DFT results

* Cs<sub>4</sub>Zr<sub>6</sub>SbTe<sub>11</sub>(100) in Pm, monoclinic: r²SCAN specific surface energy 0.24 J/m^2
* CaPt<sub>2</sub>Ge<sub>2</sub>(100) in P4/nmm, tetragonal: r2SCAN+rVV10 specific surface energy 1.06 J/m^2